Calculated properties

formula; space group; theory; theoretical onset–gap separation (E_onset − E_gap) [eV]; photon energy at which the direct absorption coefficient reaches 10 μm⁻¹ [eV]; direct-transition absorption coefficient α(589 nm) [per μm]; theoretical maximum power conversion efficiency of a 0.5 μm thick solar cell from direct absorption [%]
NbP₄O₁₂; C2/c; r2SCAN shifted to the HSE06 gap; 0.52; 5.36; 0.00; 1.9
C₁₀H₁₁N₃O; Cc; r2SCAN+rVV10 shifted to the HSE06 gap; 0.00; 3.41; 0.00; 1.8
Tl₂Ba₃UO₉; P-3m1; r2SCAN shifted to the HSE06 gap; 0.46; 3.56; 0.00; 6.4
Cs₂NaInBi₂; Ibam; r2SCAN+rVV10 shifted to the HSE06 gap; 0.23; 1.64; 23; 22.1
Li₃CaReN₃; R-3; r2SCAN shifted to the HSE06 gap; 0.12; 2.06; 11; 22.0
Ba2Sr3CaTe6; C2/m; r2SCAN+rVV10 shifted to the HSE06 gap; 0.63; 3.10; 0.00; 5.3
Ca5Sn2Te2; Cmce; r2SCAN+rVV10 shifted to the HSE06 gap; 0.17; 1.63; 53; 28.6
Na₂LiUS₄; P2/m; r2SCAN shifted to the HSE06 gap; 0.45; 3.34; 0.00; 6.5